compound & symmetry & case & method & remark & result & measured \\
\hline
NaYSeS & Cm & - & rVV10 & doubtful: it includes the strain energy of another functional's geometry & formation energy -1.9 eV per atom & - \\
full-Heusler Co$_2$FeSi (110) surface & - & 7.8 Å thick film & DFT (PBE) & - & work function 4.8 eV & - \\
ordered In$_{0.5}$Al$_{0.5}$N & I$\bar{4}$2d, No. 122 & Pb$_\text{In}$ defect, biaxially strained by +1.2% in the ordered crystal's own (001) plane, 1 out of 8 & MACE-MPA-0 (machine-learned potential) & - & substitution energy 1.8 eV & - \\
Sb$_2$Se$_3$ & Pnma, No. 62 & sheet, 2-layer & vdW-DF-cx & - & electron affinity 4.2 eV & Sb2Se3 (Pnma): electron affinity 4.15 eV \\